r2SCAN+rVV10 run on Cu₂Rb₃CsAs₂ (Pm) finished: G-modulus = 8.3 GPa, Young's modulus = 22.1 GPa, Poisson ratio (ν) = 0.33, D_calc = 4.45 g/cm^3, K = 21.5 GPa, universal anisotropy factor AU = 4.0
r2SCAN run on La3Ni2Zn (P21/c) finished: V/N = 23 Å³/atom
r2SCAN run on Ca2Fe2Ge2N (C2/m) finished: fractional change in magnetic moment per fractional change in volume = 0.72, K = 79.4 GPa
r2SCAN run on Sr2HfO4 (Pbam) finished: electron effective mass along c = 0.40 m_0, electron mass parallel to the a-axis = 0.74 m_0, effective mass of electrons along the crystallographic b axis = 0.90 m_0
r2SCAN run on AuAg₂Ca₈ (C2/m) finished: 4d orbital population per Ag atom (occupied states) = 9.9, DOS-weighted average of E − EF over occupied Ag 4d states = -5.07 eV, 5d orbital population per Au atom (occupied states) = 9.9, DOS-weighted average of E − EF over occupied Au 5d states = -4.99 eV
r2SCAN+U run on MnNaGeF₅ (C2/c) finished: nearest-neighbour Ge–F distance = 1.90 Å, nearest-neighbour Mn–F distance = 2.14 Å, nearest-neighbour Na–F distance = 2.22 Å
r2SCAN run on Er₃PrNa₄S₈ (R3̄m) finished: electron effective mass mn* (density of states) = 1.1 m_0, CB effective density of states at 300 K = 3e+19 cm^-3, ΔE to next CB = 0.00 eV, hole effective mass mh* = 1.1 m_0, valence-band density-of-states effective mass = 2.1 m_0, effective density of states at the valence band edge at 300 K = 7.7e+19 cm^-3
r2SCAN run on RuFe₂Ti₃ (P4/mmm) finished: G-modulus = 99.1 GPa, Young's modulus = 247 GPa, Poisson ratio (ν) = 0.24, D_calc = 7.33 g/cm^3, K = 160 GPa, universal anisotropy factor AU = 0.29
r2SCAN run on Al₃Ru₂Co (P4/mmm) finished: E_form = -0.6 eV per atom
r2SCAN run on Sn₃Nb₂Zr₃ (P6₃/mcm) finished: real part of the relative permittivity at 633 nm = 0.82, ε2 at 633 nm = 24
r2SCAN+rVV10 run on AgRbCs₂Cl₄ (Cmcm) finished: mean Bader charge on cesium atoms = 0.84 e, mean Bader charge on rubidium atoms = 0.88 e, mean Bader charge on silver atoms = 0.53 e, mean Bader charge on chlorine atoms = -0.77 e
r2SCAN+rVV10 run on ordered Ba₀.₇₅Ca₀.₂₅S (P4/mmm) finished: mean Bader charge on barium atoms = 1.45 e, mean Bader charge on calcium atoms = 1.57 e, mean Bader charge on sulfur atoms = -1.48 e
r2SCAN+U+rVV10 run on MnCdTlBr₅ (C2/c) finished: 6s orbital population per Tl atom (occupied states) = 2.0, thallium 6s band centre (filled states only, valence band top at zero) = -3.22 eV, 6p orbital population per Tl atom (occupied states) = 0.8, 4d orbital population per Cd atom (occupied states) = 10, cadmium 4d band centre (filled states only, valence band top at zero) = -7.36 eV, 3d orbital population per Mn atom (occupied states) = 5.2
r2SCAN run on Hf2ZrNi2 (P4/mbm) finished: V/N = 17 Å³/atom
r2SCAN run on PuAuK₂O₆ (I4/mmm) finished: electron effective mass mn* (density of states) = 10 m_0, CB effective density of states at 300 K = 7.9e+20 cm^-3, energy distance to the next-lowest conduction band with the same spin orientation = 0.00 eV, hole effective mass mh* = 1.1 m_0, valence-band density-of-states effective mass = 3.6 m_0, effective density of states at the valence band edge at 300 K = 1.7e+20 cm^-3
r2SCAN run on AlTa₄C₂P (P6̄m2) finished: elastic stiffness constant C11 = 364 GPa, elastic stiffness constant C12 = 97.5 GPa, elastic stiffness constant C13 = 171 GPa, elastic stiffness constant C33 = 347 GPa, elastic stiffness constant C44 = 182 GPa
r2SCAN run on Np₅PS₄ (I4/m) finished: magnetic moment per atom = 0.0 Bohr magnetons per atom
r2SCAN run on MgYb₂Si₂ (P4/mbm) finished: fractional change in magnetic moment per fractional change in volume = -1.51, K = 62.3 GPa
HSE06 run on ThSrN₂ (R3̄m) finished: calculated band gap Eg = 1.9 eV
r2SCAN run on Mo₃W₄ (C2/m) finished: tungsten 5d density of states at the Fermi energy per eV per tungsten atom = 0.37, molybdenum 4d density of states at the Fermi energy per eV per molybdenum atom = 0.45
r2SCAN run on CoB (cobalt monoboride) (I4₁/amd) finished: G-modulus = 162 GPa, Young's modulus = 415 GPa, Poisson ratio (ν) = 0.28, D_calc = 7.55 g/cm^3, K = 308 GPa, universal anisotropy factor AU = 0.20; vs experiment: CoB (Pnma): density = 7.32 g/cm³ (theoretical density)
HSE06 run on Ti₂ON (P4/mmm) finished: largest magnitude of the magnetisation integrated over one Ti-centred atomic sphere = 0.74 Bohr magnetons
r2SCAN+U run on PuK₂Rb₃O₆ (C2/m) finished: convex hull distance ΔE_hull = 0.0 meV per atom, D_calc = 4.90 g/cm^3
r2SCAN run on Al₂Fe (Fd3̄m) finished: lightness (L*) = 77, colour parameter a* = 0.00, b* coordinate in CIELAB colour space = 6, chroma C* = 6